Computed values

Calculations on rearranged clean β-Si3N4(0001) following N → 3 Cl substitution at 4.0 sites/nm² (A = 1.50 nm² per surface cell) with r²SCAN+rVV10 (remark: a rebuilt layer, which a real surface needn't reach) yield a shift of the vacuum level from the unmodified surface (against the potential deep in the slab) of 0.81 eV.
Calculations on a Ga atom (neighbours O at 1.81, 1.84 and 1.85 Å; H at 1.58 Å; nearest metal In at 3.01 Å; 1.58 Å from the defect) at an O vacancy holding two H (charge +2; as one H on metal and a hydroxyl; the missing O was bonded to 1 In and 2 Ga; nearest metals Ga at 1.7 Å, Ga at 2.2 Å, In at 2.4 Å, In at 3.2 Å and Ga at 3.4 Å) in a-In-Ga-O (cation ratio In:Ga = 3:1) with HSE06 ΔSCF on r²SCAN geometries (remark: not checked against measurements; a learned potential made the glass; includes a lasting rearrangement of the glass; without the cell's charged background, about 0.2 eV higher per unit of positive charge) yield a core-level Ga 2p binding-energy shift (relative to its element's mean in the defect-free film) of 0.21 eV.
With HSE06 on r²SCAN geometries, we obtain for an H atom (neighbours Ga at 1.58 Å (which has 3 O), Zn at 2.04 Å (3 O); nearest O at 2.35 and 2.63 Å) at interstitial H (charge -1; as H on metal; nearest metals Ga at 1.6 Å, Zn at 2.0 Å, Ga at 2.7 Å, Ga at 2.8 Å and Zn at 3.0 Å) in InGaZnO4 (amorphous, quench rate = 3 K/ps) (remark: such values missed their lab check, which had only other elements; a learned potential made the glass; usually not the lowest form at this charge) a quadrupole coupling C_Q of ²H of 0.081 MHz and a field-gradient asymmetry η of 0.08.
Calculations on interstitial Na in CuAu-ordered GaAlAs2 [P-4m2] (an ordered alloy, in the growth that favours it most, with chemical potentials relative to the elements of -0.63 eV for Na) with r²SCAN with HSE06 band edges (remark: a lower state may be missing; not checked against measurements) yield a formation energy with Fermi level at valence band top (charge +1) of 0.44 eV and a formation energy with Fermi level in mid gap of 1.36 eV.